Relaxed structures from a DFT study of these cases:
- a layer of atomic F on the Pd(111) surface; 10.1 F atoms/nm²
- subsurface interstitial F under the Pd(111) surface
- inward diffusion of F at the Pd(111) surface
- outward diffusion of F at the Pd(111) surface
- the transition state for diffusion of F into the Pd(111) surface

They can include metastable forms, forms that only their symmetry keeps from distorting, and reference structures, such as a clean host or a free molecule. Many lattices were held, and may come from another functional. Learned potentials proposed many of the starting structures, and made any amorphous part.

A slab (6 F and 54 Pd atoms), relaxed in rev-vdW-DF2 with the first 18 atoms held:
60
Lattice="8.2915 0 0 -4.1457 7.1806 0 0 0 24.8" pbc="T T F"
Pd 0 1.596 5.5
Pd 2.764 1.596 5.5
Pd 5.528 1.596 5.5
Pd -1.382 3.989 5.5
Pd 1.382 3.989 5.5
Pd 4.146 3.989 5.5
Pd -2.764 6.383 5.5
Pd 0 6.383 5.5
Pd 2.764 6.383 5.5
Pd 1.382 0.798 7.757
Pd 4.146 0.798 7.757
Pd 6.91 0.798 7.757
Pd 0 3.191 7.757
Pd 2.764 3.191 7.757
Pd 5.528 3.191 7.757
Pd -1.382 5.585 7.757
Pd 1.382 5.585 7.757
Pd 4.146 5.585 7.757
Pd 0 0.003 9.991
Pd 2.764 0.003 9.991
Pd 5.528 0.003 9.991
Pd -1.382 2.398 10.019
Pd 1.382 2.398 10.019
Pd 4.146 2.398 10.019
Pd 0 4.783 10.004
Pd 2.764 4.783 10.004
Pd 5.528 4.783 10.004
Pd -2.764 6.396 12.221
Pd 0 6.396 12.221
Pd 2.763 6.396 12.221
Pd -0.001 1.61 12.274
Pd 2.763 1.61 12.274
Pd 5.526 1.61 12.274
Pd -1.382 3.983 12.287
Pd 1.381 3.983 12.287
Pd 4.145 3.983 12.287
Pd -1.382 5.622 14.444
Pd 1.381 5.622 14.444
Pd 4.145 5.622 14.444
Pd 1.38 0.828 14.492
Pd 4.144 0.828 14.492
Pd 6.907 0.828 14.492
Pd -0.001 3.215 14.604
Pd 2.763 3.215 14.603
Pd 5.527 3.215 14.604
Pd 0.001 0.064 16.675
Pd 2.765 0.064 16.675
Pd 5.529 0.063 16.675
Pd -2.761 4.826 16.711
Pd 0.003 4.826 16.711
Pd 2.767 4.826 16.711
Pd -1.38 2.495 16.803
Pd 1.384 2.495 16.803
Pd 4.148 2.495 16.803
F -2.741 6.168 18.265
F 0.023 6.166 18.266
F 2.787 6.167 18.265
F 0.005 2.059 18.365
F 2.769 2.058 18.364
F 5.533 2.053 18.363

A slab (6 F and 54 Pd atoms), relaxed in rev-vdW-DF2 with the first 18 atoms held:
60
Lattice="8.2915 0 0 -4.1457 7.1806 0 0 0 24.8" pbc="T T F"
Pd 0 1.596 5.5
Pd 2.764 1.596 5.5
Pd 5.528 1.596 5.5
Pd -1.382 3.989 5.5
Pd 1.382 3.989 5.5
Pd 4.146 3.989 5.5
Pd -2.764 6.383 5.5
Pd 0 6.383 5.5
Pd 2.764 6.383 5.5
Pd 1.382 0.798 7.757
Pd 4.146 0.798 7.757
Pd 6.91 0.798 7.757
Pd 0 3.191 7.757
Pd 2.764 3.191 7.757
Pd 5.528 3.191 7.757
Pd -1.382 5.585 7.757
Pd 1.382 5.585 7.757
Pd 4.146 5.585 7.757
Pd 2.759 -0.001 10.004
Pd 1.38 2.395 10
Pd 4.141 2.399 10
Pd 6.906 2.396 9.992
Pd -2.766 4.792 10.016
Pd -0.001 4.787 10.008
Pd 2.764 4.789 10.017
Pd 1.377 7.179 9.997
Pd 4.143 7.177 10.005
Pd -0.003 1.603 12.231
Pd 2.753 1.607 12.249
Pd 5.526 1.603 12.225
Pd -1.393 3.999 12.263
Pd 1.378 3.997 12.273
Pd 4.14 3.995 12.289
Pd -2.771 6.381 12.287
Pd -0.002 6.379 12.254
Pd 2.765 6.372 12.27
Pd 4.154 0.814 14.446
Pd 6.924 0.801 14.449
Pd 1.37 0.808 14.489
Pd -0.012 3.203 14.48
Pd 2.761 3.21 14.535
Pd 5.527 3.183 14.506
Pd -1.356 5.602 14.548
Pd 1.389 5.59 14.549
Pd 4.159 5.581 14.594
Pd -1.346 2.416 16.685
Pd 1.447 2.421 16.656
Pd 4.202 2.396 16.735
Pd 1.441 7.133 16.679
Pd -1.317 7.157 16.716
Pd -2.743 4.787 16.752
Pd 0.004 4.823 16.787
Pd 2.857 4.765 16.823
Pd -4.051 7.17 16.761
F 0.236 1.597 18.215
F 3.059 1.277 18.299
F 5.782 1.274 18.258
F 1.395 4.245 18.313
F -1.61 4.489 18.409
F 3.666 5.94 18.408

A slab (6 F and 54 Pd atoms), relaxed in rev-vdW-DF2 with the first 18 atoms held:
60
Lattice="8.2915 0 0 -4.1457 7.1806 0 0 0 24.8" pbc="T T F"
Pd 0 1.596 5.5
Pd 2.764 1.596 5.5
Pd 5.528 1.596 5.5
Pd -1.382 3.989 5.5
Pd 1.382 3.989 5.5
Pd 4.146 3.989 5.5
Pd -2.764 6.383 5.5
Pd 0 6.383 5.5
Pd 2.764 6.383 5.5
Pd 1.382 0.798 7.757
Pd 4.146 0.798 7.757
Pd 6.91 0.798 7.757
Pd 0 3.191 7.757
Pd 2.764 3.191 7.757
Pd 5.528 3.191 7.757
Pd -1.382 5.585 7.757
Pd 1.382 5.585 7.757
Pd 4.146 5.585 7.757
Pd 8.289 0.001 10.003
Pd 1.381 2.388 10
Pd 4.146 2.39 10.006
Pd 6.908 2.391 10.003
Pd -2.762 4.789 10.002
Pd -0.001 4.786 9.999
Pd 2.762 4.787 9.993
Pd -1.383 7.179 10.015
Pd 1.38 7.179 10.009
Pd 1.384 3.984 12.232
Pd 4.15 3.984 12.241
Pd 0.003 1.584 12.259
Pd 2.773 1.588 12.27
Pd 5.521 1.587 12.273
Pd -1.379 3.986 12.253
Pd -2.764 6.376 12.272
Pd -0.006 6.386 12.273
Pd 2.771 6.38 12.252
Pd 1.364 0.779 14.522
Pd 6.943 0.79 14.519
Pd 0.015 3.183 14.479
Pd 2.768 3.198 14.477
Pd 5.534 3.191 14.491
Pd -1.383 5.574 14.529
Pd 1.392 5.591 14.459
Pd 4.139 5.606 14.516
Pd 4.147 0.793 14.592
Pd 5.578 0.045 16.733
Pd -1.366 2.414 16.714
Pd 1.388 2.383 16.692
Pd 4.15 2.364 16.746
Pd -2.764 4.808 16.704
Pd 2.756 4.835 16.693
Pd -0.038 4.858 16.688
Pd 2.75 0.033 16.754
F 4.316 3.785 18.28
F 1.04 4.616 18.353
F -2.673 6.514 18.431
F 2.734 6.704 18.406
Pd 0.109 0.763 18.658
F 1.626 1.987 18.845
F -1.22 2.212 18.836

A slab (6 F and 54 Pd atoms), relaxed in rev-vdW-DF2 with the first 18 atoms held:
60
Lattice="8.2915 0 0 -4.1457 7.1806 0 0 0 24.8" pbc="T T F"
Pd 0 1.596 5.5
Pd 2.764 1.596 5.5
Pd 5.528 1.596 5.5
Pd -1.382 3.989 5.5
Pd 1.382 3.989 5.5
Pd 4.146 3.989 5.5
Pd -2.764 6.383 5.5
Pd 0 6.383 5.5
Pd 2.764 6.383 5.5
Pd 1.382 0.798 7.757
Pd 4.146 0.798 7.757
Pd 6.91 0.798 7.757
Pd 0 3.191 7.757
Pd 2.764 3.191 7.757
Pd 5.528 3.191 7.757
Pd -1.382 5.585 7.757
Pd 1.382 5.585 7.757
Pd 4.146 5.585 7.757
Pd 0.001 0.001 9.997
Pd 5.524 0 10.008
Pd -1.382 2.394 10.007
Pd 1.384 2.389 9.998
Pd 4.15 2.388 10.008
Pd -2.759 4.787 10.007
Pd -0.004 4.788 10.009
Pd 2.764 4.785 9.983
Pd -1.38 7.179 10.018
Pd 0.01 1.59 12.249
Pd 1.386 3.986 12.228
Pd 4.152 3.985 12.233
Pd 2.769 6.382 12.228
Pd 2.771 1.58 12.272
Pd 5.521 1.594 12.283
Pd -1.378 3.987 12.286
Pd -2.753 6.377 12.269
Pd 0 6.385 12.293
Pd 1.392 0.78 14.525
Pd 6.921 0.801 14.48
Pd 0.028 3.179 14.499
Pd 2.778 3.182 14.451
Pd 5.528 3.201 14.532
Pd 1.409 5.579 14.47
Pd 4.154 5.575 14.467
Pd 4.153 0.786 14.609
Pd -1.366 5.58 14.571
Pd 0.043 0.036 16.712
Pd -1.366 2.408 16.733
Pd 1.34 2.425 16.709
Pd 4.185 2.379 16.739
Pd -0.007 4.833 16.724
Pd 2.76 4.803 16.661
Pd 5.553 0.034 16.762
Pd -2.709 4.775 16.758
Pd -1.317 7.158 16.818
F 4.185 3.947 18.228
F 2.589 1.651 18.27
F 1.127 4.325 18.321
F 2.789 6.788 18.286
F -2.17 6.078 18.392
F -1.333 2.49 18.653

A slab (6 F and 54 Pd atoms), relaxed in rev-vdW-DF2 with the first 18 atoms held:
60
Lattice="8.2915 0 0 -4.1457 7.1806 0 0 0 24.8" pbc="T T F"
Pd 0 1.596 5.5
Pd 2.764 1.596 5.5
Pd 5.528 1.596 5.5
Pd -1.382 3.989 5.5
Pd 1.382 3.989 5.5
Pd 4.146 3.989 5.5
Pd -2.764 6.383 5.5
Pd 0 6.383 5.5
Pd 2.764 6.383 5.5
Pd 1.382 0.798 7.757
Pd 4.146 0.798 7.757
Pd 6.91 0.798 7.757
Pd 0 3.191 7.757
Pd 2.764 3.191 7.757
Pd 5.528 3.191 7.757
Pd -1.382 5.585 7.757
Pd 1.382 5.585 7.757
Pd 4.146 5.585 7.757
Pd 0 0.004 9.998
Pd 5.521 0.001 9.999
Pd -1.383 2.398 10.004
Pd 1.382 2.394 10.007
Pd 4.144 2.394 10
Pd -2.761 4.791 10.006
Pd -0.004 4.786 10.016
Pd 2.761 4.789 9.992
Pd -1.383 7.179 10.016
Pd 5.517 1.597 12.248
Pd 4.142 3.987 12.231
Pd 2.76 6.381 12.224
Pd 0.006 1.599 12.255
Pd 2.758 1.596 12.272
Pd -1.38 3.996 12.29
Pd 1.372 3.994 12.264
Pd -2.75 6.388 12.271
Pd -0.008 6.385 12.288
Pd 6.91 0.778 14.446
Pd 4.162 5.567 14.446
Pd 4.134 0.79 14.534
Pd 0.007 3.156 14.549
Pd 2.755 3.194 14.483
Pd 5.522 3.19 14.491
Pd 1.396 5.588 14.503
Pd 1.391 0.788 14.551
Pd -1.362 5.568 14.601
Pd -1.309 2.326 16.72
Pd 4.178 2.316 16.661
Pd 2.797 4.731 16.682
Pd -4.053 7.134 16.686
Pd 1.43 7.117 16.728
Pd 1.37 2.36 16.79
Pd -2.68 4.691 16.768
Pd 0.04 4.756 16.756
Pd -1.293 7.098 16.816
F 4.389 3.72 18.241
F 6 1.412 18.3
F 2.613 1.452 18.302
F 3.22 6.229 18.256
F 0.844 3.872 18.41
F -1.891 5.838 18.406

A slab (6 F and 54 Pd atoms), relaxed in rev-vdW-DF2 with the first 18 atoms held:
60
Lattice="8.2915 0 0 -4.1457 7.1806 0 0 0 24.8" pbc="T T F"
Pd 0 1.596 5.5
Pd 2.764 1.596 5.5
Pd 5.528 1.596 5.5
Pd -1.382 3.989 5.5
Pd 1.382 3.989 5.5
Pd 4.146 3.989 5.5
Pd -2.764 6.383 5.5
Pd 0 6.383 5.5
Pd 2.764 6.383 5.5
Pd 1.382 0.798 7.757
Pd 4.146 0.798 7.757
Pd 6.91 0.798 7.757
Pd 0 3.191 7.757
Pd 2.764 3.191 7.757
Pd 5.528 3.191 7.757
Pd -1.382 5.585 7.757
Pd 1.382 5.585 7.757
Pd 4.146 5.585 7.757
Pd 0 0.002 9.994
Pd 5.524 0.002 9.994
Pd -1.383 2.396 10.006
Pd 1.38 2.395 10.007
Pd 4.144 2.395 10.006
Pd -0.003 4.784 10.01
Pd 2.762 4.787 10.006
Pd 5.528 4.784 10.009
Pd -1.384 7.179 9.997
Pd -2.764 6.381 12.246
Pd -0.006 6.381 12.246
Pd 2.761 6.385 12.238
Pd -0.006 1.605 12.252
Pd 2.76 1.607 12.254
Pd 5.529 1.605 12.25
Pd -1.384 3.992 12.292
Pd 1.385 3.992 12.275
Pd 4.137 3.99 12.273
Pd 1.372 0.802 14.465
Pd 4.152 0.803 14.458
Pd 6.91 0.835 14.492
Pd -0.024 3.184 14.543
Pd 5.547 3.181 14.539
Pd -1.383 5.594 14.536
Pd 1.376 5.596 14.497
Pd 4.15 5.593 14.491
Pd 2.76 3.192 14.561
Pd 5.543 0 16.68
Pd 1.334 2.41 16.701
Pd 4.204 2.405 16.699
Pd 2.774 4.729 16.735
Pd 0.009 4.762 16.748
Pd 5.544 4.754 16.742
Pd -1.372 7.119 16.685
Pd -4.135 7.173 16.683
F 2.796 1.339 18.234
F 2.84 6.096 18.293
F 5.556 1.62 18.38
F 0.038 1.664 18.394
Pd -1.371 3.025 18.651
F 0.005 4.432 18.863
F 5.504 4.39 18.854

A slab (6 F and 54 Pd atoms), relaxed in rev-vdW-DF2 with the first 18 atoms held:
60
Lattice="8.2915 0 0 -4.1457 7.1806 0 0 0 24.8" pbc="T T F"
Pd 0 1.596 5.5
Pd 2.764 1.596 5.5
Pd 5.528 1.596 5.5
Pd -1.382 3.989 5.5
Pd 1.382 3.989 5.5
Pd 4.146 3.989 5.5
Pd -2.764 6.383 5.5
Pd 0 6.383 5.5
Pd 2.764 6.383 5.5
Pd 1.382 0.798 7.757
Pd 4.146 0.798 7.757
Pd 6.91 0.798 7.757
Pd 0 3.191 7.757
Pd 2.764 3.191 7.757
Pd 5.528 3.191 7.757
Pd -1.382 5.585 7.757
Pd 1.382 5.585 7.757
Pd 4.146 5.585 7.757
Pd 0.005 0.002 10.005
Pd 2.762 0.001 10.027
Pd -1.379 2.39 9.996
Pd 1.383 2.39 10.011
Pd 4.145 2.388 9.999
Pd -2.761 4.792 9.998
Pd 0 4.789 10.01
Pd 2.765 4.788 9.988
Pd 1.38 7.177 9.998
Pd 5.518 1.583 12.231
Pd -1.368 4.003 12.241
Pd 1.379 3.989 12.246
Pd 4.137 3.991 12.218
Pd 2.764 6.38 12.232
Pd 0.014 1.591 12.272
Pd 2.762 1.588 12.302
Pd -2.745 6.392 12.295
Pd -0.003 6.378 12.284
Pd 5.572 3.219 14.379
Pd 6.891 0.8 14.466
Pd 0.014 3.186 14.523
Pd 2.75 3.205 14.486
Pd 1.383 5.593 14.495
Pd 4.149 5.6 14.458
Pd 1.385 0.812 14.649
Pd 4.129 0.791 14.561
Pd -1.37 5.605 14.621
F 4.463 2.86 16.352
Pd 5.417 0.059 16.739
Pd -1.32 2.446 16.713
Pd 2.699 4.848 16.67
Pd -0.035 0.066 16.761
Pd -0.032 4.811 16.79
Pd -2.76 4.888 16.773
Pd 1.404 2.39 16.867
Pd -1.464 7.096 16.976
Pd 3.737 1.987 17.99
F 4.117 4.352 18.301
F 2.736 6.784 18.279
F 0.882 3.78 18.409
F 5.876 2.136 18.463
F 2.859 0.572 19.099

A slab (6 F and 54 Pd atoms), relaxed in rev-vdW-DF2 with the first 18 atoms held:
60
Lattice="8.2915 0 0 -4.1457 7.1806 0 0 0 24.8" pbc="T T F"
Pd 0 1.596 5.5
Pd 2.764 1.596 5.5
Pd 5.528 1.596 5.5
Pd -1.382 3.989 5.5
Pd 1.382 3.989 5.5
Pd 4.146 3.989 5.5
Pd -2.764 6.383 5.5
Pd 0 6.383 5.5
Pd 2.764 6.383 5.5
Pd 1.382 0.798 7.757
Pd 4.146 0.798 7.757
Pd 6.91 0.798 7.757
Pd 0 3.191 7.757
Pd 2.764 3.191 7.757
Pd 5.528 3.191 7.757
Pd -1.382 5.585 7.757
Pd 1.382 5.585 7.757
Pd 4.146 5.585 7.757
Pd 0.007 0.002 9.996
Pd 2.77 0.003 10.008
Pd 5.533 0.001 9.999
Pd -1.381 2.394 10
Pd 1.39 2.397 10.007
Pd 4.152 2.394 10.01
Pd -2.76 4.787 10
Pd 0.005 4.787 10.004
Pd 2.769 4.788 10.003
Pd 0.006 1.597 12.239
Pd 2.771 6.385 12.233
Pd 2.769 1.592 12.274
Pd 5.518 1.591 12.263
Pd -1.381 3.99 12.257
Pd 1.389 3.98 12.265
Pd 4.14 3.985 12.261
Pd -2.754 6.383 12.252
Pd -0.002 6.388 12.259
Pd 1.365 0.784 14.497
Pd 6.877 0.784 14.468
Pd -0.015 3.169 14.504
Pd 5.489 3.188 14.488
Pd -1.386 5.586 14.528
Pd 1.372 5.571 14.451
Pd 4.113 5.563 14.477
Pd 4.153 0.795 14.598
Pd 2.743 3.194 14.572
F 1.829 5.931 16.627
Pd 6.748 2.303 16.694
Pd 5.44 4.766 16.701
Pd 4.02 7.097 16.693
Pd 1.193 2.282 16.756
Pd 3.917 2.533 16.836
Pd -0.188 4.704 16.754
Pd -1.436 7.13 16.774
Pd 5.264 0.261 17.735
F 1.273 4.008 18.331
F 1.798 0.967 18.395
Pd 3.203 4.539 18.444
F 4.599 1.791 18.787
F 5.128 4.911 18.779
F 2.666 6.53 18.983

A slab (6 F and 54 Pd atoms), relaxed in rev-vdW-DF2 with the first 18 atoms held:
60
Lattice="8.2915 0 0 -4.1457 7.1806 0 0 0 24.8" pbc="T T F"
Pd 0 1.596 5.5
Pd 2.764 1.596 5.5
Pd 5.528 1.596 5.5
Pd -1.382 3.989 5.5
Pd 1.382 3.989 5.5
Pd 4.146 3.989 5.5
Pd -2.764 6.383 5.5
Pd 0 6.383 5.5
Pd 2.764 6.383 5.5
Pd 1.382 0.798 7.757
Pd 4.146 0.798 7.757
Pd 6.91 0.798 7.757
Pd 0 3.191 7.757
Pd 2.764 3.191 7.757
Pd 5.528 3.191 7.757
Pd -1.382 5.585 7.757
Pd 1.382 5.585 7.757
Pd 4.146 5.585 7.757
Pd 0.002 0 9.997
Pd -1.381 2.396 9.997
Pd 1.38 2.393 10.012
Pd 4.143 2.394 9.994
Pd -2.762 4.789 10.01
Pd -0.004 4.787 10.018
Pd 2.762 4.785 9.993
Pd -1.384 7.178 10.018
Pd 1.377 7.178 9.996
Pd 5.514 1.596 12.222
Pd 4.141 3.987 12.237
Pd 2.757 6.372 12.221
Pd 0.003 1.599 12.253
Pd 2.753 1.597 12.264
Pd -1.373 4.002 12.284
Pd 1.376 3.981 12.263
Pd -2.749 6.385 12.284
Pd -0.009 6.379 12.293
Pd 6.944 0.819 14.397
Pd 4.121 0.809 14.496
Pd 2.764 3.193 14.507
Pd 5.528 3.197 14.462
Pd 1.378 5.561 14.493
Pd 4.15 5.585 14.461
Pd 1.388 0.799 14.558
Pd 0.003 3.198 14.558
Pd -1.359 5.599 14.669
F 5.85 0.185 16.215
Pd 0.05 0.007 16.737
Pd -1.35 2.432 16.737
Pd 4.122 2.356 16.689
Pd 2.72 4.783 16.686
Pd 1.37 2.386 16.808
Pd -2.751 4.793 16.755
Pd -0.025 4.769 16.875
Pd -1.412 7.169 16.875
Pd 0.841 6.872 18.097
F 4.304 4.067 18.257
F 2.981 6.464 18.344
F 5.734 1.733 18.353
F 0.755 3.946 18.548
F 2.416 1.064 18.555

A slab (6 F and 54 Pd atoms), relaxed in rev-vdW-DF2 with the first 18 atoms held:
60
Lattice="8.2915 0 0 -4.1457 7.1806 0 0 0 24.8" pbc="T T F"
Pd 0 1.596 5.5
Pd 2.764 1.596 5.5
Pd 5.528 1.596 5.5
Pd -1.382 3.989 5.5
Pd 1.382 3.989 5.5
Pd 4.146 3.989 5.5
Pd -2.764 6.383 5.5
Pd 0 6.383 5.5
Pd 2.764 6.383 5.5
Pd 1.382 0.798 7.757
Pd 4.146 0.798 7.757
Pd 6.91 0.798 7.757
Pd 0 3.191 7.757
Pd 2.764 3.191 7.757
Pd 5.528 3.191 7.757
Pd -1.382 5.585 7.757
Pd 1.382 5.585 7.757
Pd 4.146 5.585 7.757
Pd 0.002 0.002 10.002
Pd 2.761 0.001 10.011
Pd -1.382 2.394 10.002
Pd 1.381 2.392 10.012
Pd 4.142 2.392 10
Pd -2.764 4.788 10.002
Pd -0.007 4.783 10.017
Pd 2.76 4.786 9.992
Pd 1.378 7.179 9.991
Pd 5.523 1.592 12.234
Pd 4.139 3.988 12.234
Pd 2.761 6.382 12.225
Pd 0.012 1.601 12.268
Pd 2.764 1.597 12.285
Pd -1.385 3.989 12.282
Pd 1.372 3.985 12.259
Pd -2.754 6.392 12.269
Pd -0.01 6.379 12.259
Pd 4.168 0.798 14.505
Pd 6.933 0.806 14.458
Pd 2.772 3.212 14.502
Pd 5.549 3.204 14.464
Pd 1.394 5.594 14.46
Pd 4.165 5.601 14.458
Pd 1.406 0.812 14.58
Pd 0.019 3.187 14.56
Pd -1.376 5.604 14.561
F 4.446 2.578 16.382
Pd 5.543 0.036 16.668
Pd 0.096 0.052 16.735
Pd 2.804 4.781 16.666
Pd 2.849 0.042 16.812
Pd -1.272 2.439 16.77
Pd 1.466 2.442 16.813
Pd 0.071 4.824 16.763
Pd -2.67 4.852 16.772
F 2.901 6.445 18.209
F 6.057 1.909 18.642
F 4.71 4.277 18.656
F 3.549 0.467 18.798
Pd 4.126 2.377 18.774
F 2.188 2.855 18.798

A slab (6 F and 54 Pd atoms), relaxed in rev-vdW-DF2 with the first 18 atoms held:
60
Lattice="8.2915 0 0 -4.1457 7.1806 0 0 0 24.8" pbc="T T F"
Pd 0 1.596 5.5
Pd 2.764 1.596 5.5
Pd 5.528 1.596 5.5
Pd -1.382 3.989 5.5
Pd 1.382 3.989 5.5
Pd 4.146 3.989 5.5
Pd -2.764 6.383 5.5
Pd 0 6.383 5.5
Pd 2.764 6.383 5.5
Pd 1.382 0.798 7.757
Pd 4.146 0.798 7.757
Pd 6.91 0.798 7.757
Pd 0 3.191 7.757
Pd 2.764 3.191 7.757
Pd 5.528 3.191 7.757
Pd -1.382 5.585 7.757
Pd 1.382 5.585 7.757
Pd 4.146 5.585 7.757
Pd 1.382 2.393 9.987
Pd 4.145 2.395 9.993
Pd 6.904 2.397 9.998
Pd -2.76 4.789 10.016
Pd -0.003 4.787 10.018
Pd 2.765 4.785 9.992
Pd -1.384 7.178 10.019
Pd 1.381 7.18 10.006
Pd 4.146 7.174 9.998
Pd 0.04 1.618 12.202
Pd 5.513 1.6 12.243
Pd 4.15 3.991 12.243
Pd 2.761 6.367 12.243
Pd 2.753 1.597 12.252
Pd -1.369 3.998 12.297
Pd 1.378 3.978 12.251
Pd -2.749 6.388 12.297
Pd -0.001 6.382 12.292
F 7.208 0.969 14.11
Pd 4.085 0.833 14.473
Pd 2.776 3.198 14.482
Pd 5.555 3.208 14.487
Pd 1.383 5.513 14.472
Pd 4.176 5.598 14.487
Pd 1.384 0.792 14.61
Pd -0.002 3.194 14.61
Pd -1.338 5.608 14.647
Pd 6.215 0.394 15.818
Pd 4.245 2.386 16.677
Pd 2.811 4.869 16.676
Pd 2.914 0.044 16.846
Pd 1.472 2.442 16.816
Pd -2.658 4.843 16.773
Pd 0.116 4.892 16.845
Pd 0.228 0.04 16.906
Pd -1.228 2.565 16.908
Pd 1.074 7 18.019
F 4.316 4.072 18.229
F 2.509 1.129 18.522
F 5.939 1.793 18.525
F 0.865 4.004 18.52
F 3.143 6.611 18.518

A slab (6 F and 54 Pd atoms), relaxed in rev-vdW-DF2 with the first 18 atoms held:
60
Lattice="8.2915 0 0 -4.1457 7.1806 0 0 0 24.8" pbc="T T F"
Pd 0 1.596 5.5
Pd 2.764 1.596 5.5
Pd 5.528 1.596 5.5
Pd -1.382 3.989 5.5
Pd 1.382 3.989 5.5
Pd 4.146 3.989 5.5
Pd -2.764 6.383 5.5
Pd 0 6.383 5.5
Pd 2.764 6.383 5.5
Pd 1.382 0.798 7.757
Pd 4.146 0.798 7.757
Pd 6.91 0.798 7.757
Pd 0 3.191 7.757
Pd 2.764 3.191 7.757
Pd 5.528 3.191 7.757
Pd -1.382 5.585 7.757
Pd 1.382 5.585 7.757
Pd 4.146 5.585 7.757
Pd 0.003 0.003 10.002
Pd -1.375 2.399 9.987
Pd 1.383 2.398 10.006
Pd 4.142 2.394 9.996
Pd -2.759 4.787 10.002
Pd 0.003 4.79 10.011
Pd 2.765 4.79 10.002
Pd -1.377 7.179 10.022
Pd 1.38 7.177 9.997
Pd 5.559 1.608 12.199
Pd 4.152 3.979 12.242
Pd 2.759 6.382 12.248
Pd 0.009 1.603 12.256
Pd 2.759 1.6 12.272
Pd -1.369 4.003 12.265
Pd 1.38 4.003 12.27
Pd -2.745 6.387 12.27
Pd -0.003 6.393 12.303
F 4.473 1.118 14.3
Pd 4.171 5.563 14.449
Pd 6.936 0.742 14.508
Pd 1.374 0.8 14.523
Pd 0.019 3.184 14.527
Pd 2.787 3.18 14.5
Pd 5.549 3.19 14.519
Pd 1.386 5.611 14.544
Pd -1.374 5.558 14.59
Pd 3.506 0.484 16.002
Pd -1.225 2.328 16.701
Pd 2.907 4.633 16.654
Pd -2.632 4.713 16.745
Pd -3.893 7.139 16.707
Pd 1.51 2.316 16.786
Pd 0.042 4.796 16.799
Pd 1.57 6.989 16.991
Pd 4.23 2.47 17.501
Pd -1.628 6.694 18.049
F 3.239 6.175 18.256
F 6.171 1.497 18.411
F 0.991 3.68 18.366
F 5.104 4.102 18.638
F 3.252 1.173 18.979

A slab (6 F and 54 Pd atoms), relaxed in rev-vdW-DF2 with the first 18 atoms held:
60
Lattice="8.2915 0 0 -4.1457 7.1806 0 0 0 24.8" pbc="T T F"
Pd 0 1.596 5.5
Pd 2.764 1.596 5.5
Pd 5.528 1.596 5.5
Pd -1.382 3.989 5.5
Pd 1.382 3.989 5.5
Pd 4.146 3.989 5.5
Pd -2.764 6.383 5.5
Pd 0 6.383 5.5
Pd 2.764 6.383 5.5
Pd 1.382 0.798 7.757
Pd 4.146 0.798 7.757
Pd 6.91 0.798 7.757
Pd 0 3.191 7.757
Pd 2.764 3.191 7.757
Pd 5.528 3.191 7.757
Pd -1.382 5.585 7.757
Pd 1.382 5.585 7.757
Pd 4.146 5.585 7.757
Pd 5.523 0.006 9.998
Pd 8.285 0.006 9.996
Pd -1.384 2.402 10.002
Pd 1.377 2.398 10.008
Pd 4.143 2.401 10.002
Pd -2.767 4.79 10.004
Pd -0.003 4.787 10.011
Pd 2.76 4.791 10.004
Pd -1.385 7.18 10.001
Pd 2.756 1.596 12.249
Pd 5.533 1.614 12.245
Pd -2.768 6.39 12.243
Pd 2.755 6.381 12.242
Pd -0.006 1.618 12.262
Pd -1.384 3.984 12.276
Pd 1.367 3.99 12.286
Pd 4.149 3.983 12.263
Pd -0.002 6.386 12.256
F -1.395 5.383 14.327
Pd 4.196 0.81 14.441
Pd 1.36 0.793 14.464
Pd 6.928 0.762 14.467
Pd 2.778 3.162 14.51
Pd 1.382 5.55 14.516
Pd 4.177 5.542 14.465
Pd 0.009 3.181 14.632
Pd 5.554 3.197 14.588
Pd -1.319 6.506 16.124
Pd 4.182 2.047 16.724
Pd 2.902 4.592 16.712
Pd -3.942 6.993 16.717
Pd 1.502 6.99 16.708
Pd -1.223 2.209 16.775
Pd 1.516 2.184 16.757
Pd 0.174 4.525 16.899
Pd 5.647 4.531 17.092
F 3.453 5.855 18.325
F 6.317 1.109 18.354
F 4.592 3.265 18.415
Pd 3.025 0.132 18.539
F 0.063 5.701 18.696
F 1.796 1.694 18.776

A slab (6 F and 54 Pd atoms), relaxed in rev-vdW-DF2 with the first 18 atoms held:
60
Lattice="8.2915 0 0 -4.1457 7.1806 0 0 0 24.8" pbc="T T F"
Pd 0 1.596 5.5
Pd 2.764 1.596 5.5
Pd 5.528 1.596 5.5
Pd -1.382 3.989 5.5
Pd 1.382 3.989 5.5
Pd 4.146 3.989 5.5
Pd -2.764 6.383 5.5
Pd 0 6.383 5.5
Pd 2.764 6.383 5.5
Pd 1.382 0.798 7.757
Pd 4.146 0.798 7.757
Pd 6.91 0.798 7.757
Pd 0 3.191 7.757
Pd 2.764 3.191 7.757
Pd 5.528 3.191 7.757
Pd -1.382 5.585 7.757
Pd 1.382 5.585 7.757
Pd 4.146 5.585 7.757
Pd 5.581 0.031 9.904
Pd 0 0.006 10.029
Pd 2.71 0.02 9.971
Pd -1.377 2.391 10.03
Pd 4.142 2.387 10.032
Pd -0.01 4.731 9.97
Pd 2.756 4.787 10.032
Pd 5.522 4.784 10.034
Pd 1.379 2.392 10.056
Pd 0.146 6.466 11.901
Pd 5.515 1.596 12.301
Pd -1.404 3.961 12.314
Pd 4.114 3.971 12.299
Pd -2.8 6.379 12.313
Pd 2.759 6.373 12.3
Pd 0.001 1.597 12.359
Pd 2.748 1.569 12.351
Pd 1.35 3.99 12.351
F -0.616 6.035 13.742
Pd 5.439 3.144 14.55
Pd 4.06 5.534 14.549
Pd 6.82 0.748 14.556
Pd 2.679 3.144 14.588
Pd 1.307 0.741 14.712
Pd -0.088 3.158 14.713
Pd 4.067 0.822 14.782
Pd 1.362 5.509 14.778
Pd -1.731 5.383 15.314
Pd 6.821 2.377 16.83
Pd 4.087 7.113 16.828
Pd 4.016 2.342 16.868
Pd 2.653 4.701 16.866
Pd 1.263 2.327 16.954
Pd 1.264 7.114 16.954
Pd -0.117 4.729 17.185
Pd -1.494 7.109 17.187
Pd 5.363 4.69 17.305
F 5.787 1.693 18.46
F 2.981 6.543 18.457
F 3.87 3.819 18.551
F 2.27 1.197 18.708
F 0.794 3.789 18.715
